DFT results

ordered Sr0.8Ca0.2S in I4/mmm, No. 139, neutral S-site vacancy (next to 4 Ca and 2 Sr), 30-atom simulation cell by r²SCAN → average outward relaxation of the first-neighbor shell around the defect 0.002 Å, greatest distance moved by any host atom 0.083 Å
HgZn5S6 in P3m1, neutral Hg-on-Zn antisite (site 4 of 5), 48-atom cell by PBEsol → average outward relaxation of the first-neighbor shell around the defect 0.160 Å, greatest distance moved by any host atom 0.216 Å